DFT results

Q: What does rev-vdW-DF2 give for 5L WS$_{2}$ (AbA/BaB/AbA/BaB/AbA stacking) (sites lettered from the bottom, anions in capitals) (remark: not checked against measurements)?
A: The unit-cell parameter frozen at the single-layer value is 3.170 Å, the interlayer adhesion energy per interface is 22.87 meV/Å², the electrostatic potential difference (vacuum above minus vacuum below) is 0.0 mV and the 2D polarization P$_{z}$ (+z upward, normal to the layers) is 0.000 pC/m.

Task: estimate the rev-vdW-DF2 result for a 5-layer stack of BN in Ab Ba Ac Ca Ac stacking (sites lettered from the bottom, anions in capitals) (remark: not checked against measurements).
Answer: unit-cell parameter frozen at the single-layer value 2.509 Å, interlayer adhesion energy per interface 21.20 meV/Å², electrostatic potential difference (vacuum above minus vacuum below) 143.0 mV and 2D polarization P$_{z}$ (+z upward, normal to the layers) 1.266 pC/m

Q: What does optB86b-vdW give for 5-ML MoS$_{2}$ with AbA/BaB/AcA/CbC/BcB interlayer registry (sites lettered from the bottom, anions in capitals) (remark: not checked against measurements)?
A: The unit-cell parameter frozen at the single-layer value is 3.161 Å, the interlayer adhesion energy per interface is 25.29 meV/Å², the electrostatic potential difference (vacuum above minus vacuum below) is -118.4 mV and the 2D polarization P$_{z}$ (+z upward, normal to the layers) is -1.048 pC/m.

Task: estimate the r2SCAN+rVV10 result for a parallel InSe bilayer along the AbbA BccB → AbbA CaaC sliding path (at -2% biaxial strain, sites lettered from the bottom, anions in capitals) (remark: not checked against measurements).
Answer: a (fixed at the monolayer value for the given strain) 3.925 Å, change in the electrostatic potential step (top vacuum minus bottom vacuum) 13.0 mV, magnitude of ΔP_2D/2 on switching (out-of-plane dipole per unit area) 0.058 pC/m, binding energy per area between adjacent layers 14.89 meV/Å², energy barrier for interlayer sliding 16.41 meV per unit cell and areal sliding energy barrier 1.230 meV/Å²

Task: estimate the r2SCAN+rVV10 result for an antiparallel bilayer of HfSe2 on GaSe sliding from AbbA BaC to AbbA CbA stacking (sites lettered from the bottom, anions in capitals, strained to a common lattice) (remark: not checked against measurements).
Answer: in-plane lattice constant 3.750 Å, isotropic in-plane strain imposed on the GaSe layer -0.03 %, isotropic in-plane strain imposed on the HfSe$_{2}$ layer 0.04 %, change in the electrostatic potential step (top vacuum minus bottom vacuum) -36.3 mV, magnitude of ΔP_2D/2 on switching (out-of-plane dipole per unit area) 0.161 pC/m and interlayer binding energy (in AbbA CbA stacking) 16.29 meV/Å²

Task: estimate the rev-vdW-DF2 result for a 4 ML WSe$_{2}$ film with an AbA-CaC-AbA-BcB stacking pattern (sites lettered from the bottom, anions in capitals) (remark: not checked against measurements).
Answer: unit-cell parameter frozen at the single-layer value 3.299 Å, interlayer adhesion energy per interface 22.44 meV/Å², electrostatic potential difference (vacuum above minus vacuum below) -53.5 mV and 2D polarization P$_{z}$ (+z upward, normal to the layers) -0.474 pC/m

Task: estimate the optB86b-vdW result for a 180°-twisted (antiparallel) PtS$_{2}$ bilayer whose stacking slides from AbC AcB to AbC BaC (sites lettered from the bottom, anions in capitals) (remark: not checked against measurements).
Answer: unit-cell parameter frozen at the single-layer value 3.544 Å, change in the electrostatic potential step (top vacuum minus bottom vacuum) -205.2 mV, magnitude of ΔP_2D/2 on switching (out-of-plane dipole per unit area) 0.908 pC/m, C$_{11}$ (2D, monolayer) 86.7 N/m and C$_{12}$ (2D, monolayer) 24.2 N/m

Task: estimate the r2SCAN+rVV10 result for a vertical heterostructure of two MoSe$_{2}$ layers beneath one WSe$_{2}$ layer, arranged AbA BaB AcA from the bottom up (sites lettered from the bottom, anions in capitals, strained to a common lattice) (remark: not checked against measurements).
Answer: in-plane lattice constant 3.303 Å, isotropic in-plane strain imposed on the MoSe$_{2}$ layer 0.01 %, isotropic in-plane strain imposed on the WSe$_{2}$ layer -0.02 %, interlayer adhesion energy per interface 21.78 meV/Å², electrostatic potential difference (vacuum above minus vacuum below) -12.7 mV and 2D polarization P$_{z}$ (+z upward, normal to the layers) -0.112 pC/m

Q: What does optB86b-vdW give for a 3-layer stack of α-In2Se3 (fourfold side down) in AbBcA CbBaC AbBcA stacking (sites lettered from the bottom, anions in capitals) (remark: not checked against measurements)?
A: The unit-cell parameter frozen at the single-layer value is 4.047 Å.

Q: What does r2SCAN+rVV10 give for an antiparallel bilayer of SnS2 sliding from AbC AcB to AbC BaC stacking (under a vertical pressure of 2 GPa, sites lettered from the bottom, anions in capitals) (remark: not checked against measurements)?
A: The unit-cell parameter frozen at the single-layer value is 3.655 Å, the change in the electrostatic potential step (top vacuum minus bottom vacuum) is -46.7 mV, the magnitude of ΔP_2D/2 on switching (out-of-plane dipole per unit area) is 0.207 pC/m, the energy barrier for interlayer sliding is 34.31 meV per unit cell, the areal sliding energy barrier is 2.965 meV/Å² and the τ$_{max}$ for interlayer sliding is 705 MPa.

Task: estimate the rev-vdW-DF2 result for a 3-layer stack of MoSi2N4 in AbBcBbA CaAbAaC AcCbCcA stacking (sites lettered from the bottom, anions in capitals) (remark: not checked against measurements).
Answer: unit-cell parameter frozen at the single-layer value 2.903 Å, interlayer adhesion energy per interface 24.17 meV/Å², electrostatic potential difference (vacuum above minus vacuum below) -136.0 mV and 2D polarization P$_{z}$ (+z upward, normal to the layers) -1.204 pC/m

Q: What does r2SCAN+rVV10 give for a stack of MoS2, WS2 and WS2 (bottom to top) in AbA BaB CbC stacking (sites lettered from the bottom, anions in capitals, strained to a common lattice) (remark: not checked against measurements)?
A: The in-plane lattice constant is 3.173 Å, the isotropic in-plane strain imposed on the MoS$_{2}$ layer is 0.05 %, the isotropic in-plane strain imposed on the WS$_{2}$ layer is -0.02 %, the interlayer adhesion energy per interface is 22.12 meV/Å², the electrostatic potential difference (vacuum above minus vacuum below) is 85.4 mV and the 2D polarization P$_{z}$ (+z upward, normal to the layers) is 0.756 pC/m.

Task: estimate the r2SCAN+rVV10 result for a parallel bilayer of CdI2-type ZnCl2 on H-MoTe2 sliding from AbA BcA to AbA CaB stacking (sites lettered from the bottom, anions in capitals, strained to a common lattice) (remark: not checked against measurements).
Answer: in-plane lattice constant 3.533 Å, biaxial strain of the H-MoTe2 layer -0.1 %, biaxial strain of the CdI2-type ZnCl2 layer 0.17 %, change in the electrostatic potential step (top vacuum minus bottom vacuum) 21.2 mV, magnitude of ΔP_2D/2 on switching (out-of-plane dipole per unit area) 0.094 pC/m and interlayer binding energy (in AbA BcA stacking) 15.44 meV/Å²

Q: What does rev-vdW-DF2 give for a 5-layer stack of GaS in AbbA CaaC AbbA CaaC AbbA stacking (sites lettered from the bottom, anions in capitals) (remark: not checked against measurements)?
A: The unit-cell parameter frozen at the single-layer value is 3.600 Å, the interlayer adhesion energy per interface is 15.91 meV/Å², the electrostatic potential difference (vacuum above minus vacuum below) is 0.0 mV and the 2D polarization P$_{z}$ (+z upward, normal to the layers) is 0.000 pC/m.

Q: What does LDA give for a MoSe$_{2}$ multilayer consisting of 3 layers in AbA-CaC-AcA registry (sites lettered from the bottom, anions in capitals) (remark: not checked against measurements)?
A: The unit-cell parameter frozen at the single-layer value is 3.244 Å, the electrostatic potential difference (vacuum above minus vacuum below) is 68.7 mV and the 2D polarization P$_{z}$ (+z upward, normal to the layers) is 0.608 pC/m.

Task: estimate the optB86b-vdW result for a 5-layer stack of GaSe in AbbA BccB CaaC AbbA BccB stacking (sites lettered from the bottom, anions in capitals) (remark: not checked against measurements).
Answer: unit-cell parameter frozen at the single-layer value 3.773 Å, interlayer adhesion energy per interface 18.74 meV/Å², electrostatic potential difference (vacuum above minus vacuum below) -93.9 mV and 2D polarization P$_{z}$ (+z upward, normal to the layers) -0.831 pC/m

Task: estimate the optB86b-vdW result for a 180°-twisted (antiparallel) SnSe$_{2}$ bilayer whose stacking slides from AbC AcB to AbC BaC (at -4% biaxial strain, sites lettered from the bottom, anions in capitals) (remark: not checked against measurements).
Answer: a (fixed at the monolayer value for the given strain) 3.678 Å, change in the electrostatic potential step (top vacuum minus bottom vacuum) -37.6 mV, magnitude of ΔP_2D/2 on switching (out-of-plane dipole per unit area) 0.166 pC/m, C$_{11}$ (2D, monolayer) 85.0 N/m and C$_{12}$ (2D, monolayer) 26.1 N/m

Task: estimate the optB86b-vdW result for a 4-layer stack of H-MoTe2 in AbA BcB CaC BcB stacking (sites lettered from the bottom, anions in capitals) (remark: not checked against measurements).
Answer: unit-cell parameter frozen at the single-layer value 3.518 Å, interlayer adhesion energy per interface 24.89 meV/Å², electrostatic potential difference (vacuum above minus vacuum below) -57.2 mV and 2D polarization P$_{z}$ (+z upward, normal to the layers) -0.506 pC/m

Q: What does r2SCAN+rVV10 give for an antiparallel bilayer of boron phosphide on WS2 sliding from AbA Ba to AbA Cb stacking (sites lettered from the bottom, anions in capitals, strained to a common lattice) (remark: not checked against measurements)?
A: The in-plane lattice constant is 3.186 Å, the isotropic in-plane strain imposed on the WS$_{2}$ layer is 0.40 %, the biaxial strain of the boron phosphide layer is -0.40 %, the change in the electrostatic potential step (top vacuum minus bottom vacuum) is 121.2 mV, the magnitude of ΔP_2D/2 on switching (out-of-plane dipole per unit area) is 0.536 pC/m and the interlayer binding energy (in AbA Cb stacking) is 19.94 meV/Å².

Q: What does optB86b-vdW give for a bilayer of α-In2Se3-type In2S3 (fourfold side down) sliding from AbBcA BcCaB to AbBcA CaAbC stacking (sites lettered from the bottom, anions in capitals) (remark: not checked against measurements; a layer's own planes slip at some shifts, so it may keep its form only by symmetry)?
A: The unit-cell parameter frozen at the single-layer value is 3.882 Å.